Simulation summary

crystal  case  method  remark  result
the reaction Ta(NH2)F3* → TaF3* + NH2* on N-terminated ε-TaN(10-11)  -  rev-vdW-DF2  this method puts whole depositions too far uphill  Δ$_{r}$E for separately adsorbed species -0.30 eV
the reaction CH3C(O)NCH2* → CH3C(O)NCH* + H* on Ru(10-15)  -  RPBE//rev-vdW-DF2  not checked against measurements  Δ$_{r}$E for separately adsorbed species 0.19 eV
amorphous Al$_{2}$O$_{3}$ with 7.2×10¹⁴ OH/cm²  reaction [C4H12NSi]* + Mo(MeCp)(CO)2(NO) → [C4H12NSi]Mo(MeCp)(CO)(NO)* + CO (Mo(MeCp)(CO)2(NO) = dicarbonyl(methylcyclopentadienyl)(nitrosyl)molybdenum) at a full inhibitor layer of bis(dimethylamino)dimethylsilane (bound by SiMe2(NMe2)2 + H* → SiC4H12N* + C2H7N; 1.8 per nm²), less one molecule per cell,, cell footprint 1.11 nm²  rev-vdW-DF2//r2SCAN+rVV10  not checked against measurements; one patch of a glass that a learned potential made; the slab has a lower form  ΔE, separated reactants → adsorbed products 0.73 eV; reaction energy from the separated reactants to the separated products 0.90 eV
the reaction CHCHCC* → CHCHC* + C* on Al-terminated Al3Ti(110)  -  rev-vdW-DF2  not checked against measurements  Δ$_{r}$E for separately adsorbed species 0.48 eV
amorphous HfO$_{2}$ with 6.7×10¹⁴ OH/cm²  reaction O-H* + HfCp(NMe2)3 → O-Hf(C5H5)(NMe2)2* + HNMe2 (HfCp(NMe2)3 = (cyclopentadienyl)tris(dimethylamido)hafnium) at a full inhibitor layer of butylphosphonic acid (bound by BuPO3H2 + OH* → PC4H10O3* + H2O; 3.3 per nm²), less one molecule per cell,, cell footprint 1.19 nm²  r2SCAN+rVV10  not checked against measurements; one patch of a glass that a learned potential made  ΔE, separated reactants → adsorbed products -1.26 eV; reaction energy from the separated reactants to the separated products -1.24 eV
decomposition of surface-bound CHCHCHCHC to surface-bound CCHCHCHC and hydrogen adatom on Ir(211)  -  rev-vdW-DF2  not checked against measurements  Δ$_{r}$E for separately adsorbed species -0.28 eV
the reaction SiBr2I2* → SiBrI2* + Br* on Si-terminated NbSi2(10-12)  -  r2SCAN+rVV10//rev-vdW-DF2  not checked against measurements  Δ$_{r}$E for separately adsorbed species -1.56 eV
bare tungsten(110)  reaction [C2H5O]* + HfCp2Me2 → Me* + [C2H5O]Hf(C5H5)2Me (HfCp2Me2 = bis(cyclopentadienyl)dimethylhafnium) at a full inhibitor layer of ethanol (bound by EtOH → C2H5O* + ½ H2; 6.7 per nm²), cell footprint 1.48 nm²  r2SCAN+rVV10  not checked against measurements; the separated products may be too high  reaction energy from the separated reactants to the separated products 0.52 eV
NH$_{2}$NH(ads) → NH$_{2}$(ads) + NH(ads) on Cu(111)  -  RPBE//rev-vdW-DF2  not checked against measurements  Δ$_{r}$E for separately adsorbed species -0.55 eV
the reaction Al(iPr-amd)* → Al* + iPr-amd* on Co(0001)  iPr-amd: N,N'-diisopropylacetamidinate  rev-vdW-DF2  this method puts whole depositions too far uphill  Δ$_{r}$E for separately adsorbed species 1.08 eV
hydroxylated α-cristobalite SiO$_{2}$(101) with 4.9 single silanols per nm²  reaction O-Zr(NMe2)3* + NH3 → O-Zr(NH2)(NMe2)2* + HNMe2 (co-reactant's ligand exchange; following O-H* + Zr(NMe2)4 → O-Zr(NMe2)3* + HNMe2; the grafted Zr is bonded to one O and one OH of the surface), cell cross-section 1.63 nm² parallel to the surface  HSE06-D3(BJ)//r2SCAN+rVV10  not checked against measurements; other bonds change too  reaction energy from separated reactants to separated products -0.97 eV; product-complex energy relative to the separated reactants (products adsorbed, not yet desorbed) -1.78 eV; desorption energy of the gaseous product 0.81 eV
the reaction Al(CH3)3Cl* + RhCl2* → Al(CH3)2Cl* + Rh(CH3)Cl2* on Al/Rh-terminated RhAl(110)  -  optB88-vdW//rev-vdW-DF2  this method puts whole depositions too far uphill; a pose with a barely broken bond is lower  Δ$_{r}$E for separately adsorbed species -0.41 eV
SiHCH$_{3}$_ads → CH$_{3}$_ads + SiH_ads step on the Ru/Si-terminated surface of CsCl-type RuSi(110)  -  optB88-vdW//rev-vdW-DF2  not checked against measurements  Δ$_{r}$E for separately adsorbed species 0.82 eV
4H-polytype SiC(000-1) otherwise covered by H  reaction NH2* → NH* + H* (decomposition of an adsorbed fragment; the group's H moves to a surface C atom that is two bonds from its site) at two neighbouring top atoms (C-NH2 and bare C), cell cross-section 0.98 nm² parallel to the surface  RPBE//r2SCAN+rVV10  not checked against measurements  energy change of the reaction -0.38 eV
reaction SiCH3* → CH3* + Si* on Si-terminated hexagonal MoSi2(10-11)  -  optB88-vdW//rev-vdW-DF2  not checked against measurements  Δ$_{r}$E for separately adsorbed species 0.12 eV
reaction Ir(CH3C(O)CHC(CH2)O)(acac)2* → Ir(acac)2* + CH3C(O)CHC(CH2)O* on Al/Ir-terminated IrAl(110)  acac: acetylacetonate  optB88-vdW//rev-vdW-DF2  this method puts whole depositions too far uphill  Δ$_{r}$E for separately adsorbed species -1.16 eV